compound, system, theory, remark, result
glassy InGaZnO4, "In atom (neighbours O at 2.10, 2.13, 2.17, 2.20 and 2.28 Å; nearest metal Zn at 3.08 Å; 5.01 Å from the defect) at an O vacancy (charge +1; the missing O was bonded to 2 In and 1 Ga; nearest metals In at 1.7 Å, Ga at 1.9 Å, In at 2.3 Å, Ga at 3.7 Å and Ga at 3.7 Å)", r²SCAN, not checked against measurements; a learned potential made the glass; this method's Ga and In couplings were 30 to 70% too small in two measured radicals; the isotropic part lacks core polarization; this form is never the stable one in HSE06, isotropic ¹¹⁵In hyperfine coupling 60.2 MHz; principal ¹¹⁵In hyperfine value (smallest in size) 58.3 MHz; principal ¹¹⁵In hyperfine value (middle in size) 58.4 MHz; principal ¹¹⁵In hyperfine value (largest in size) 64.0 MHz
CF2 on α-cristobalite SiO2(101) with 4.9 single silanols per nm², "adsorbed as the whole molecule, 0.61 per square nanometre", r²SCAN+rVV10, "at best metastable, as a reacted form is lower in r2SCAN+rVV10", deformation energy of the surface 0.05 eV; deformation energy of the adsorbate 0.01 eV; interaction energy of the deformed adsorbate and surface -0.47 eV; nonlocal dispersion term of the adsorption energy -0.10 eV; zero-point energy change on adsorption 0.04 eV; highest harmonic wavenumber of the adsorbate 1262 cm-1